Formula; Symmetry; Method; Remark; ΔE_mix vs. I-42m Zr3Pd4Sb2As2 and I-42m Zr3Pd4P2As2 [meV per atom]
As2PPd4SbZr3; #42; HSE12; doubtful: it includes the strain energy of another functional's geometry; 10.26